When tetragonal CaMgP (100) (space group I4/mmm) (10.2 Å thin film) is calculated with DFT-r2SCAN, the mean nearest-neighbor separation is 2.797 Å, the geometric slab thickness excluding atomic radii is 8.730 Å and the smallest interatomic separation is 2.633 Å.

We ran DFT-HSE06 on the (100) surface of CsNaZnS2 (space group C2/c) (10.0 Å film) and found that its mean nearest-neighbor separation is 2.612 Å, its geometric slab thickness excluding atomic radii is 8.993 Å and its smallest interatomic separation is 2.298 Å.

When monoclinic Pb3Se2Te (110) (space group P2/m) (11.4 Å thin film) is calculated with DFT-HSE06, the mean nearest-neighbor separation is 2.924 Å, the geometric slab thickness excluding atomic radii is 10.64 Å and the smallest interatomic separation is 2.756 Å.

When orthorhombic K2Ni3Se4 (010) (space group Fddd) (10.4 Å thin film) is calculated with DFT-r2SCAN, the mean nearest-neighbor separation is 2.503 Å, the geometric slab thickness excluding atomic radii is 8.807 Å and the smallest interatomic separation is 2.159 Å.

When the (010) surface plane of monoclinic Li2PbO3 (lithium metaplumbate) (space group C2/c) (9.3 Å thin film) is calculated with DFT-HSE06, the mean nearest-neighbor separation is 1.970 Å, the geometric slab thickness excluding atomic radii is 7.771 Å and the smallest interatomic separation is 1.855 Å.

When rhombohedral Ti7Ni6 (10-11) (space group R-3m) (8.2 Å thin film) is calculated with DFT-r2SCAN, the mean nearest-neighbor separation is 2.459 Å, the geometric slab thickness excluding atomic radii is 7.490 Å and the smallest interatomic separation is 2.356 Å.

We ran DFT-PBEsol on tetragonal NdScGe (100) (space group I4/mmm) (6.4 Å thin film) and found that its mean nearest-neighbor separation is 2.892 Å, its geometric slab thickness excluding atomic radii is 4.931 Å and its smallest interatomic separation is 2.733 Å.

When a (10-10) film of Ti2NiAl3 (about 9 Å thick (on the ordered crystal's own axes), with Pt for the outermost Al) is calculated with DFT-PBEsol, the mean nearest-neighbor separation is 2.539 Å, the thickness excluding van der Waals radii is 7.344 Å and the distance from a substituent to the closest unsubstituted atom of the slab is 2.473 Å.